Simulation summary

Fe single atom on defective free-standing 1H-MoTe$_2$ monolayer with one missing Mo atom, at its adsorption site by r²SCAN+rVV10 (remark: this method missed its lab check) → out-of-plane distance from the center plane of the sheet 0.00 Å
gas-phase dissociative ionization e⁻ + Y(vinyl)Cl2 → YCl2 + C2H3⁺ + 2 e⁻ by r²SCAN-D4//ωB97X-D3(BJ) (remark: not checked against measurements) → thermochemical threshold E$_{th}$(0 K) 12.09 eV
amorphous Al2O3 between TaN(001) electrodes with 4.8 more O per nm², O atom (bonded to 3 Al at 1.81 to 1.86 Å; 5.1 Å into the amorphous Al2O3 from the electrode's outer plane) in a stack by r²SCAN ΔSCF (remark: atoms' shifts narrowly missed their lab check; one small model of the interface; the stack has a lower, rebuilt form; the shift's zero is unsure by a few tenths of an eV) → core-level shift (CLS) of O 1s from its mean binding energy in amorphous Al$_2$O$_3$ between 3 and 5.5 Å from the metal 0.15 eV
methyl-functionalized amorphous SiO$_2$ (model of SiOCH) with 2.8 Si-CH$_3$/nm² and 1.4 OH/nm², reaction acetone → C3H6O(CH3)* (in which the surface's Si-C bond parts, with what it took from the surface in brackets), surface cell area 1.45 nm², p = 10 Pa by transition-state theory on r²SCAN+rVV10 (remark: this method missed its lab check on sticking probabilities; one patch of a glass that a learned potential made; the slab may have a lower form; with estimated vibrations) → lg(A/s⁻¹) for the forward reaction of the adsorbed reactant, T = 250 °C 12.0, log10 of the forward rate constant from the adsorbed state (s⁻¹) at 250 °C -16.4